DFT results

bare Cu(111), reaction Ru(tmm)(CO)3 → Ru(tmm)(CO)2* + CO* (Ru(tmm)(CO)3 = tricarbonyl(trimethylenemethane)ruthenium) at a full inhibitor layer of iodoethane (bound by EtI → C2H5* + I*; 2.7 per nm²), less one molecule per cell,, 1.48 nm² cell | r2SCAN+rVV10 (remark: not checked against measurements; the inhibitors move aside, over an unknown barrier) | inhibitor-induced shift in transition-state energy (inhibited minus uninhibited surface, each at its best site): 0.04 eV
amorphous Al2O3 surface bearing 7.2 OH groups per nm², reaction MoF6 → MoF5* + F* at a full inhibitor layer of ethanol (bound by EtOH + OH* → C2H5O* + H2O; 5.4 per nm²), less one molecule per cell,, 1.11 nm² cell | HSE06-D3(BJ)//r2SCAN+rVV10 (remark: not checked against measurements; one patch of a glass that a learned potential made; the inhibitors move aside, over an unknown barrier; the slab has a lower form) | inhibitor-induced shift in transition-state energy (inhibited minus uninhibited surface, each at its best site): 1.69 eV